Simulation summary

According to r²SCAN+D3(BJ), Br (space group C2/m) has a shortest Br–neighbor distance in the first coordination shell of 2.319 Å and a first-shell Br bond distance (max.) of 2.319 Å.
At the HSE06+D3 level, C7H4BrNS (space group P21) shows a shortest Br–neighbor distance in the first coordination shell of 1.890 Å and a first-shell Br bond distance (max.) of 1.890 Å.
At the HSE06+D3 level, ordered GaI0.5Br0.5 (space group C2/m) shows a shortest Br–neighbor distance in the first coordination shell of 2.561 Å and a first-shell Br bond distance (max.) of 2.561 Å.
At the r2SCAN level, CsUO3Br (space group P2_1/m) shows a shortest Br–neighbor distance in the first coordination shell of 3.102 Å and a first-shell Br bond distance (max.) of 3.127 Å.